Simulation summary

* MgAl₂SnO₆ (magnesium aluminum tin oxide) in R32, at 8 GPa: r2SCAN meta-GGA electron effective mass 0.38 m_e
* Sr2PbTiO6 in P4mm, +1% uniaxial strain along [100]: GGA-PBEsol electron effective mass 0.29 m_e
* PbGeSiN₄ in I2₁2₁2₁: RPBE electron effective mass 0.16 m_e
* lithium calcium silicate (Li₂CaSiO₄) in I4̄2m, at 7.5 GPa: SCAN electron effective mass 0.52 m_e